{"compound": "loss of one Cl atom from adsorbed Al(CH3)3Cl to the surface, forming Al(CH3)3* and Cl*, on Al-terminated CuAl2(001) (θ phase)", "method": "rev-vdW-DF2", "TS Al···Cl distance (bond cleavage) [Å]": 2.75, "magnitude of the TS imaginary frequency with the slab atoms held fixed [cm⁻¹]": 105, "q_ads(TS), net Bader charge [e]": -1.57, "ΔZPE‡ (forward) [eV]": 0.00}